Task: estimate the r²SCAN result for FePd<sub>3</sub> in P6<sub>3</sub>/mmc, no. 194 (remark: metallic, and in good metals electrons carry most of the heat).
Answer: bulk over shear modulus 3.79, longitudinal sound speed 4.81 km/s, transverse sound speed 2.12 km/s, mean sound speed 2.40 km/s, Debye temperature 293 K and minimum lattice thermal conductivity 0.85 W/(m K)

Task: estimate the r²SCAN result for Sr2Ru2GeSi in P4mm.
Answer: colour CIELAB (L*) 68, colour CIELAB (a*) 1, colour CIELAB (b*) 2 and colour CIELAB (C*) 2

Q: What does r2SCAN+U give for FeVO<sub>4</sub>·H<sub>2</sub>O in P-1, no. 2?
A: The Curie Weiss temperature is -49 K.

Task: estimate the r2SCAN+rVV10 result for Tl<sub>3</sub>La<sub>2</sub>TbS<sub>6</sub> in C2/m, no. 12.
Answer: electron mass (at 6° from the normal to the bc plane) 0.75 m_e, electron mass (along b) 1.3 m_e and electron mass (at 6° from c) 2.0 m_e